According to DFT (LDA), V6MoFe (space group Pm-3) has a theoretical band gap of 0.00 eV.
At the MS1 level, NbAlCo₄ (space group Pmma) (m/n superlattice, m = 2, n = 2) shows a net moment of 0.65 μB per atom.